Simulation summary

## rutile TiO2 in P42/mnm, #136, F-on-O substitution next to a F-on-O substitution, charge +1, spin 1/2, about C1 symmetry, nucleus: O with 3 Ti at 1.86 to 2.04 Å, 2.04 Å from the atom with the most spin
DD-PBE0 on HSE06 geometries results
remark: this charge is never the stable one; the sign means little, as η is near 1
eQV_zz/h at the ¹⁷O nucleus: -1.23 MHz

## hydroxylated α-Al2O3(0001) surface with 15.3 bridging OH groups per nm², band of the bend of OH bonded to two Al (the highest in wavenumber of 3 such; one mode per cell) at the reacting site after the step O-H* + (O)2MoF4* → (O)3MoF3* + HF (earlier: MoF6 binds at O-H and loses F as HF, then the grafted group loses F as HF to another O-H), 1.4 nm² supercell
r2SCAN+rVV10 results
remark: such values missed their lab check in r2SCAN+rVV10; the product may have lower forms
harmonic vibrational wavenumber ν̃: 1057 cm⁻¹
harmonic vibrational frequency upon H-to-D isotopic substitution: 802 cm⁻¹

## AlI adsorbed on Al/Ir-terminated IrAl(110) precovered with 7.8 Cl per nm², 1.02 nm² cell
rev-vdW-DF2 results
remark: this method missed its lab check on clean surfaces; the layer rearranges into a higher form than its reference, and a lower one may exist
adsorption energy E_ads (negative = bound): -3.15 eV
shift in adsorption energy vs. the clean surface (positive if weaker): 0.24 eV

## gas-phase oxidative addition of HF to RhCl(PF3) to form RhHClF(PF3)
ωB97X-D3(BJ) results
net atomic charge of Rh in the product from Hirshfeld population analysis: 0.42 e

## amorphous Ga-Zn oxide (Ga:Zn = 1:1), O atom (bonded to 2 Ga and 2 Zn; to 1 Ga and 2 Zn without the defect; 3.14 Å from the defect) at an O vacancy (charge +2; the missing O was bonded to 2 Ga and 1 Zn; nearest metals Zn at 1.8 Å, Ga at 2.0 Å, Ga at 2.4 Å, Ga at 3.0 Å and Zn at 3.2 Å)
DFT (r2SCAN) results
remark: not checked against measurements; a learned potential made the glass; without the cell's charged background, about 0.2 eV higher per unit of positive charge; with the core hole its sign may differ
initial-state contribution to the O 1s binding energy shift from the average over O atoms in the defect-free film: 0.61 eV
O 1s BE shift (initial state only, same atom, defective minus pristine): 0.47 eV

## cubic Sc2O3 in Ia-3, #206, missing Sc atom next to an Al-on-Sc substitution, minimum-energy configuration at every charge state
hybrid DFT (HSE06) results
remark: the pair may not be bound; not checked against measurements
defect relaxation volume in charge state -3 at EF = E_VBM: 2.6 Å^3
ΔV_rel (q = -3, EF = EC): -1.3 Å^3
(dE_f/dε_∥)_min over orientations, (001) biaxial strain, tension positive, q = -3, EF = E_VBM: -43 meV/%
maximum dE_f/dε over defect orientations for biaxial tensile strain in the (001) plane, q = -3, EF at the VBM: -28 meV/%
rate of change of the formation energy with uniaxial-stress tensile strain along [110], q = -3, Fermi energy at the valence band edge, lowest value over orientations: -65 meV/%
upper limit over orientations of the formation energy vs. tensile strain slope, uniaxial stress along [110], charge -3, Fermi energy at the valence band edge: 32 meV/%

## initially clean Ge(100)-p(2×2) (asymmetric dimers) with 3.1 Cl/nm² added, recoil ejection of GeCl from the surface, single trajectory, recoil energy 6.1 eV, whole GeCl group kicked along the outward surface normal, 3 Ge–Ge bonds to the surface, group's Ge atom 2.03 Å below the topmost atom, 1.28 nm² cell, 0 K
r2SCAN molecular dynamics results
Δz(GeCl, t = 185.32 fs): 3.52 angstrom
Δz(GeCl, t = 238.91 fs): 4.04 angstrom

## SiO2(101) surface (α-cristobalite) bearing 4.9 OH/nm² as single silanols, reaction O-BH2* + O3 → O-BH(OOOH)* (oxidant's insertion; following O-H* + BH3 → O-BH2* + H2; the grafted B is bonded to one O of the surface), surface cell area 1.63 nm²
r2SCAN+rVV10 results
remark: not checked against measurements
energy of adsorption before reaction, with negative values for bound states: -0.34 eV
energy of the product relative to the separated reactants: -4.32 eV